| compound | theory | new Pt–Cl bond length in the first product [angstrom] | Mayer bond order between the newly bonded Pt and Cl atoms in the first product | Pt Hirshfeld charge (first product) [e] | Al–C internuclear separation for the new bond in the second-listed product [angstrom] | Mayer bond order between the newly bonded Al and C atoms in the second product | Hirshfeld atomic charge of Al in the second reaction product [e] |
|---|---|---|---|---|---|---|---|
| gas-phase ligand exchange Pt(MeCp)(CH3)3 + AlCl3 → Pt(CH3)3Cl + Al(MeCp)Cl2 | ωB97X-D3(BJ) | 2.33 | 0.75 | 0.52 | 2.19 | 2.15 | 0.46 |